Rh(C2H4)2Cp adsorbed on Rh(111) precovered with 7.6 CO per nm², 1.57 nm² cell / r2SCAN+rVV10//rev-vdW-DF2 (remark: the same calculation in rev-vdW-DF2 missed its lab check on clean surfaces; the slab's lower magnetic state isn't used) / formation energy (against Rh(C2H4)2Cp(g)) -2.62 eV / change in E$_{ads}$ with respect to the pristine surface (positive = less strongly bound) -0.85 eV